At the r2SCAN level, MgTiPd₄Zn₂ in No. 123 shows a states at the Fermi level per eV per atom of its element (Ti 3d) of 1.71, a states at the Fermi level per eV per atom of its element (Pd 4d) of 0.20 and a states at the Fermi level per eV per atom of its element (Zn 3d) of 0.008.
At the r2SCAN level, PtCu₂Au in No. 123 shows a states at the Fermi level per eV per atom of its element (Pt 5d) of 0.24, a states at the Fermi level per eV per atom of its element (Cu 3d) of 0.14 and a states at the Fermi level per eV per atom of its element (Au 5d) of 0.070.